formula	space group	case	lab value	functional	remark	result
CuAg$_{3}$	Pm$\bar{3}$m, no. 221	-	-	DFT-PBEsol	-	lowest optical phonon at the zone centre (negative if imaginary) 115.9 cm⁻¹; electron-phonon coupling constant λ 0.148; electrons' mean free path at 300 K 37.69 nm
MgZnHg$_{2}$S$_{4}$	Cm, no. 8	-	-	DFT-PBEsol	-	hole mass (harmonic mean over directions) 0.222 m_e
Zr$_{2}$Ta$_{2}$SiGe	Imma, no. 74	(001) plane strained biaxially by +2%, remaining dimensions unchanged	-	DFT-r2SCAN	-	lowest optical phonon at the zone centre (negative if imaginary) 61.77 cm⁻¹
wurtzite BAs	P63mc	-	-	DFT (LDA)	-	formation energy -0.02 eV/atom
CsNaCrCl6	P312	-	-	DFT-r2SCAN	without LO-TO splitting	highest zone-center phonon frequency 333 cm-1
Ta$_{2}$VCo$_{2}$Ru	C2/m, no. 12	-	-	HSEsol	-	density of states within about 0.2 eV of the Fermi level 0.655 states/eV per atom
RbAg$_{5}$	P6/mmm, no. 191	-	-	DFT-HSE06	doubtful	density of states within about 0.2 eV of the Fermi level 0.213 states/eV per atom
Hf$_{2}$InC MAX phase	P6$_{3}$/mmc, no. 194	4 GPa	Hf2InC (211 MAX phase, P63/mmc) at ambient pressure: band gap = 0 eV (a metal, no gap)	DFT-HSE06	-	computed band gap 0.00 eV
CsCuF5	C2/m	on the lattice of CsAgF5	-	PET-MAD-S 1.6 (machine-learned potential)	without LO-TO splitting	highest zone-center phonon frequency 671 cm-1
Mg$_{2}$HgZnS$_{4}$	P$\bar{4}$m2, no. 115	-	-	DFT-PBEsol	without LO-TO splitting	highest zone-center phonon frequency 394 cm-1
K$_{2}$HgTe$_{2}$	I4/mmm, no. 139	-	-	GW (G0W0 from PBEsol)	-	onset of strong absorption (10 per μm) 4.187 eV; reflectance at 589 nm 11.87 %; refractive index at 589 nm 2.051; extinction coefficient at 589 nm 0.000; refractive index at 193 nm 1.433; extinction coefficient at 193 nm 1.104
Be$_{4}$SeO$_{3}$	P$\bar{4}$3m, no. 215	-	-	DFT (LDA)	-	energy of mixing from BeSe and BeO in the F-43m structure 418.1 meV/atom
CsAgOsO4	I-4	-	-	DFT-r2SCAN	-	hole mass (harmonic mean over directions) 3.325 m_e
LiHSe	Cc, no. 9	uniaxial strain ε = -0.8% along [001]	-	DFT-r2SCAN	-	lowest optical phonon at the zone centre (negative if imaginary) 80.67 cm⁻¹
NbMo$_{5}$	Cmmm, no. 65	-	-	DFT (LDA)	-	density of states within about 0.2 eV of the Fermi level 0.545 states/eV per atom
L12 Pt3Sn	Pm-3m	+1% biaxial strain in the (001) plane	-	rev-vdW-DF2	-	lowest optical phonon at the zone centre (negative if imaginary) 76.85 cm⁻¹
Li$_{2}$CdSnTe$_{2}$Se$_{2}$	Fmm2, no. 42	-	-	DFT (LDA)	doubtful	mean electron effective mass 0.21 m_e
ZrAgGe2	P4/nmm	-	-	DFT-PBEsol	-	formation energy -0.47 eV/atom
AsSeCl	P3m1	-1.5% biaxial strain in the (0001) plane	-	r²SCAN+D3(BJ)	without LO-TO splitting	highest zone-center phonon frequency 290 cm-1
In$_{5}$P$_{3}$As$_{2}$	I$\bar{4}$m2, no. 119	-	-	SOGGA	doubtful: the gap is so narrow that the bands may be inverted	mean electron effective mass 0.02 m_e
BaCaPtGa	R3m	-	-	DFT-r2SCAN	-	computed band gap 0.00 eV
Cs$_{2}$AgScCl$_{6}$	Fm$\bar{3}$m, no. 225	-	-	B3PW91	-	computed smallest direct gap 5.193 eV
monoclinic HfO$_{2}$	-	+4.5% [100]/[010] shear strain	unstrained HfO2 (monoclinic, P21/c): highest zone-centre phonon = 774 cm⁻¹ (highest Raman-active mode, Raman spectroscopy)	DFT-r2SCAN	without LO-TO splitting	highest zone-center phonon frequency 783 cm-1
CaAl2Se4	I422	-	-	PET-OMAD-S (machine-learned potential)	-	lowest optical phonon at the zone centre (negative if imaginary) 63.73 cm⁻¹
SrCu$_{3}$S$_{3}$O	Pm, no. 6	-	-	MACE-MPA-0 (machine-learned potential)	doubtful: the cell and its end members may not have kept one structure	energy of mixing from SrCu3O4 and SrCu3S4 in the Cmmm structure 32.72 meV/atom
Zr$_{4}$N$_{2}$TeSe	P$\bar{6}$m2, no. 187	-	-	N12	-	density of states within about 0.2 eV of the Fermi level 0.444 states/eV per atom
TlInRuH$_{6}$	P312, no. 149	-	-	MACE-MPA-0 (machine-learned potential)	-	lowest optical phonon at the zone centre (negative if imaginary) 42.67 cm⁻¹
CsAcSeTe	R3m	-	-	DFT-PBEsol	-	computed band gap 1.83 eV
Ti4CdC2P	P-6m2	-	-	DFT-r2SCAN	-	formation energy -0.90 eV/atom
SrNi$_{2}$Cd	R$\bar{3}$m, no. 166	-	-	DFT-PBEsol	-	bulk modulus 62 GPa
V$_{3}$Mo$_{5}$	P4/mmm, no. 123	(001) plane strained biaxially by -1.5%, remaining dimensions unchanged	-	SevenNet-0 (machine-learned potential)	without LO-TO splitting	highest zone-center phonon frequency 236 cm-1
CdCo$_{2}$P$_{2}$	I4/mmm, no. 139	under biaxial strain of +1.5% in the (100) plane	-	DFT-r2SCAN	-	lowest optical phonon at the zone centre (negative if imaginary) 107.7 cm⁻¹